amorphous solid Ir35Ti65, from a melt-quench simulation; GGA-PBEsol (remark: a learned potential made the glass); min. Ir–Ir NN distance: 2.59 angstrom; minimum Ir–Ti interatomic distance: 2.36 angstrom; min. Ti–Ti NN distance: 2.51 angstrom